Ti$_{2}$AlGe$_{3}$ (space group Amm2), (110) face; r2SCAN+rVV10; work function: 4.3 eV
Be$_{2}$Sn$_{2}$AsP$_{3}$ (space group C2); r2SCAN; electron-phonon coupling λ with 0.1 holes per atom in r2SCAN: 0.41; logarithmic mean energy of the phonons that couple with 0.1 holes per atom in r2SCAN: 26.6 meV; superconducting temperature by anisotropic theory with 0.1 holes per atom in r2SCAN: 1.0 K; superconducting temperature with 0.1 holes per atom in r2SCAN: 1.1 K
LiCoMnO4 (space group Imma); r2SCAN; density: 4.76 g/cm³; energy above competing phases: -36 meV/atom; cohesive energy: 4.91 eV/atom
HgTl$_{2}$O (space group R3m), (01-18) face; r2SCAN; surface energy: 0.2 J/m²